Simulation summary

When the Rh_Ga defect in InGaZnO4 in P2/m (Ga and Zn ordered in rows, charge +1, spin 1/2, about Cs symmetry, nucleus: O with 1 Ga at 1.89 Å, 1 Rh at 1.93 Å and 1 Zn at 2.06 Å, 1.93 Å from the atom with the most spin, mean of 2 alike) is calculated with r2SCAN on HSE06 geometries, the e²qQ/h for ¹⁷O is 7.73 MHz and the local spin population from Voronoi analysis is 0.095 electrons.
When a surface O atom (bonded to 2 Hf, and to C of the adsorbate; 0.4 Å below the adsorbate-free surface's top heavy atom) beside reacted CF2 (split into CHF (with H from the slab, on O) and F (on Hf)) on surface-hydroxylated m-HfO2(-111) (2.3 OH_t and 2.3 OH_br per nm²) (coverage 0.76 per nm²) is calculated with HSE06 ΔSCF on r2SCAN+rVV10 geometries (remark: its lab check passed, but had no case like this; other products may be lower; less sure, as electrons probably drifted into a level that the hole pulls down), the O 1s core ionization energy (relative to the vacuum level of the surface with no adsorbate, calibrated using one experimental peak) is 539.00 eV and the XPS chemical shift of O 1s from the substrate component is 3.80 eV.
We ran transition-state theory on rev-vdW-DF2//r2SCAN+rVV10 on the reaction O-H* + HfCp2Me2 → O-Hf(C5H5)2Me* + CH4 (HfCp2Me2 = bis(cyclopentadienyl)dimethylhafnium) at a full inhibitor layer of bis(dimethylamino)dimethylsilane (bound by SiMe2(NMe2)2 + H* → SiC4H12N* + C2H7N; 2.1 per nm²), less one molecule per cell, on non-crystalline SiO2 with 4.1 surface OH groups per square nanometer (1.45 nm² cell, gas at 10 Pa) (remark: not checked against measurements; one patch of a glass that a learned potential made; the reference layer relaxed to a lower form; the slab has a lower form; with estimated vibrations) and found that its common logarithm of the net per-site reaction rate in s⁻¹ at 150 °C, competition from other reactions ignored is -3.1, its common logarithm of the net per-site reaction rate in s⁻¹ at 250 °C, competition from other reactions ignored is -2.9 and its common logarithm of the net per-site reaction rate in s⁻¹ at 350 °C, competition from other reactions ignored is -2.6.
We ran transition-state theory on r2SCAN+rVV10 on the reaction [C4H7O]* + Hf(NMe2)4 → NMe2* + [C4H7O]Hf(NMe2)3* (Hf(NMe2)4 = tetrakis(dimethylamido)hafnium) at a full inhibitor layer of butanal (bound by butanal → C4H7O* + ½ H2; 3.8 per nm²), less one molecule per cell, on bare (0001) face of ruthenium (1.57 nm² cell, gas at 10 Pa) (remark: not checked against measurements; from a constrained structure, not a true saddle; with estimated vibrations) and found that its Arrhenius parameter Ea for the rate constant from the adsorbed state at 250 °C is 0.68 eV, its log10 of the prefactor of the reaction from the adsorbed state in s⁻¹ at 250 °C is 13.1, its decadic logarithm of the rate coefficient in s⁻¹ for reaction out of the adsorbed state at 250 °C is 6.6, its log10(k_rev/s⁻¹) at 250 °C is 0.8 and its base-10 logarithm of the per-site forward rate in s⁻¹ at 250 °C, assuming no reverse reaction is -0.9.